Calculated properties

NiInCu2 in I-4m2 was studied in MACE-MPA-0 (machine-learned potential), where its shear modulus (Hill average) equals 33.32 GPa, its Young's modulus (Hill average) equals 91.74 GPa, its elastic constant C11 equals 159.4 GPa, its elastic constant C12 equals 89.69 GPa, its elastic constant C13 equals 121.1 GPa and its elastic constant C33 equals 134.7 GPa.
O5 Sr4 Zn1 in I4/mmm, No. 139 was studied in MACE-MPA-0 (machine-learned potential) (remark: without LO-TO splitting), where its highest zone-center phonon equals 608 cm⁻¹.
Within hybrid DFT (HSE06), Ag3 Ba1 Mg2 in P6/mmm, No. 191 is found to have a density of states within about 0.4 eV of the Fermi level of 0.440 states/eV per atom and a highest zone-centre vibration of the computed cell of 231.0 cm⁻¹.
Within hybrid DFT (HSE06), Si1 Ta1 Zr1 in P4/nmm, No. 129 is found to have a density of states within about 0.2 eV of the Fermi level of 0.340 states/eV per atom.
Within r²SCAN+SOC, Mg2ScAl in P4/mmm is found to have a formation energy of -0.21 eV per atom.
Au1 Mo1 Nb1 Ta1 in F-43m, No. 216 was studied in mBEEF, where its density of states within about 0.2 eV of the Fermi level equals 0.739 states/eV per atom and its mean Fermi velocity equals 4.090 10⁵ m/s.
MgAlGaO4 in Imma was studied in DFT-PBEsol (remark: without LO-TO splitting), where its highest zone-center phonon equals 732 cm⁻¹.
Ge2 Mg1 Rh2 Sr1 in P-3m1, No. 164 was studied in BEEF-vdW, where its volume equals 20.1 Å³ per atom.